HSE06 predicts that the (110) surface plane of Cd₂OTe (I-42d, #122) (film 4.1 angstroms in thickness) has an E_vac − E_CBM of 3.45 eV.
HSE06 gives an Al_In⁰ center (site 1 of 2) in ordered In₀.₆Al₀.₄Sb (Cm, #8) (30-atom supercell, referenced to the pure elements) (remark: doubtful: it includes the strain energy of another functional's geometry) a defect formation energy of -0.07 eV.